{"formula": "amorphous S-Sb-Ge-Te (20 at.% Sb, 17 at.% Ge and 16 at.% Te, balance S)", "xc": "DFT-r2SCAN", "remark": "a learned potential made the glass", "DC dielectric constant": 13.0}
{"formula": "amorphous Si25Te50S25", "xc": "DFT-r2SCAN", "remark": "a learned potential made the glass", "DC dielectric constant": 9.49}
{"formula": "amorphous Ge4TeS5", "xc": "DFT-r2SCAN", "remark": "a learned potential made the glass", "DC dielectric constant": 12.3}
{"formula": "amorphous La-Ta-Zr-O (cation ratio La:Ta:Zr = 78:14:8)", "xc": "DFT-r2SCAN", "remark": "a learned potential made the glass", "DC dielectric constant": 26.3}